Computed values

Within GGA-PBEsol, D019 Fe3Ge is found to have a net magnetization of 1.55 μB/atom. As measured, Fe3Ge (P63/mmc) has a saturation moment per atom of 1.65 μB (Ni3Sn type (D019), extrapolated to 0 K).
Fe2Rh3Pt2 (space group C2/m) was studied in PBEsol+DMFT (remark: not the ground state), where its largest paramagnetic-state d-shell local moment at long times equals 2.693 μ_B and its maximum equal-time d-shell moment equals 2.908 μ_B.
triclinic C18H4F4N4Se4 (space group #2) (lattice fixed to that of C18H4F4N4S4) was studied in r2SCAN+D4 (remark: doubtful), where its m_e* equals 1.69 m0.
Mn3Fe2Co2 (space group Fmmm) (+2.4% uniaxial strain along [001]) was studied in r²SCAN, where its D(E) averaged from about 0.2 eV below to about 0.2 eV above E_F equals 0.628 states/eV per atom, its spin polarization P close to the Fermi level equals -52.50 %, its largest atomic spin magnetic moment equals 3.698 μ_B, its ΔE vs. the undeformed cell equals 4.692 meV atom⁻¹ and its axial stress under uniaxial loading (tensile positive) equals 4.891 GPa.
monoclinic Ba3Sr2CaPd3Ag3 (space group #5) (+2% biaxial strain parallel to (100)) was studied in r2SCAN+rVV10, where its volume equals 30.6 A^3/atom.
orthorhombic zirconium titanium sulfide ZrTi5S8 (space group #65) (-3% [001] uniaxial strain) was studied in r²SCAN, where its unit-cell edge length a equals 7.131 Å, its unit cell dimension b equals 9.756 Å, its lattice constant c equals 6.825 Å, its ρ_calc equals 4.106 g/cm^3, its mean nearest-neighbour distance equals 2.443 Å and its shortest Ti nearest-neighbour distance equals 2.415 Å.
trigonal platinum palladium selenide Pt2PdSe6 (space group #162) was studied in BEEF-vdW, where its D(E) averaged from about 0.2 eV below to about 0.2 eV above E_F equals 0.275 states/eV per atom.
Within PET-MAD-S 1.6 (machine-learned potential), Hf4NbC4 (space group I4/m) (-2% biaxial strain in the (001) plane) is found to have a ΔE vs. the undeformed cell of 16.46 meV atom⁻¹ and an avg. in-plane stress (+ = tension) of -10.29 GPa.
Within GGA-PBEsol, MnCu4Hg5 (space group P4/mmm) (-1.2% biaxial strain in the (001) plane) is found to have a volume of 16.0 A^3/atom.
orthorhombic titanium cobalt silicide TiCoSi (space group #62) (-1% [100] uniaxial strain) was studied in r²SCAN, where its longest Ti bond length in the first coordination shell equals 3.235 Å and its strain averaged over the two transverse directions equals 0.242 %.
Within HSE, Sc4CoPd2Zn (space group R-3m) is found to have a calculated E_g of 0.00 eV.
trigonal copper titanium nitride Cu2TiN2 (space group #164) was studied in PET-MAD-S 1.6 (machine-learned potential), where its compression modulus equals 188 GPa.
Within r²SCAN, orthorhombic titanium tantalum nickel silicide TiTa2NiSi4 (space group #25) (at 3 GPa) (remark: doubtful: it relaxed to a cell whose proportions differ from the given one's by over 8%) is found to have a D(E) averaged from about 0.2 eV below to about 0.2 eV above E_F of 0.428 states/eV per atom.
Within GGA-PBEsol, tetragonal gadolinium copper oxide GdCu2O4 (space group #88) is found to have a D(E) averaged from about 0.4 eV below to about 0.4 eV above E_F of 0.399 states/eV per atom, a spin polarization P close to the Fermi level of 21.37 %, a modulus of rigidity (Hill average) of 54.86 GPa, a VRH Young's modulus of 148.5 GPa, a C11 of 221.7 GPa and a C12 of 117.3 GPa.
Within r2SCAN+rVV10+SOC, triclinic Pb4Cd2O4BrCl3 (space group #1) is found to have a m_e* of 0.51 m0.
Within TM, hexagonal CaZnOTe (space group #186) is found to have a m_e* of 0.26 m0.